Simulation summary

Formula  Symmetry  Case  Theory  Remark  Energy of formation [eV/atom]
rhombohedral ordered In0.2Ga0.8As0.6Sb0.4  R3m  -  SG4  doubtful: it includes the strain energy of another functional's geometry  -0.1
Ga2Al2BAs5  R3m  -  OFR2  doubtful: it includes the strain energy of another functional's geometry  -0.3
orthorhombic ordered Mg0.5Zn0.5S  Pmn2_1  -  r2SCAN  -  -1.3
RuFeCoGa  F-43m  -  PET-OMat-S (machine-learned potential)  -  -0.1
tetragonal ordered Cs0.5Rb0.5Sn2Br5  I422  -  MS2  doubtful: it includes the strain energy of another functional's geometry  -1.1
LaB8  P6/mmm  -  PBEsol  -  0.6
trigonal Zn2HgSe2Te  P3m1  -  r2SCAN  -  -0.5
TiCo2Al2  I4mm  -  PET-OMat-S (machine-learned potential)  -  -0.5
orthorhombic Ni2Ti4P3  Amm2  -  HSE06  doubtful: it includes the strain energy of another functional's geometry  -1.2
BaLaSr2Zn  Cmcm  -  PBEsol  -  0.0
orthorhombic Al2Ni2Co2Zr2LuY  Pmm2  -  PBEsol  -  -0.5
tetragonal Ni2PtFe  I4/mmm  -  BEEF-vdW  doubtful: it includes the strain energy of another functional's geometry  -0.1
Au3Ag3In2  P3m1  -  HSE06  doubtful: it includes the strain energy of another functional's geometry  0.0
hexagonal RuMo3N4  P-6m2  -  PBEsol  -  -0.3
Ga2GeBi  I-42d  -  PBEsol  -  0.1
trigonal InPd6Y2  P-3m1  -  PBEsol  -  -0.7
orthorhombic NiTiHfSi3  Amm2  -  optB86b-vdW  doubtful: it includes the strain energy of another functional's geometry  -0.5
rhombohedral IrO3  R-3c  -  r²SCAN+D3(BJ)-ATM  -  -0.6
cubic Al2Ta3C  P4_132  -  PBEsol  -  -0.5
InGa2TeSe2  Cm  sheet, 1 layer  r²SCAN+D3(BJ)  -  -0.5
monoclinic ordered In0.8Ga0.2P0.2As0.8  Cm  -  r²SCAN+SOC  -  -0.4
tetragonal Cu4Pt  I4/mmm  -  r2SCAN  -  -0.1
trigonal SnInY  P3m1  -  vdW-DF-cx  doubtful: it includes the strain energy of another functional's geometry  -0.5
Y5SiSe5  C2/m  -  LDA  doubtful: it includes the strain energy of another functional's geometry  -1.8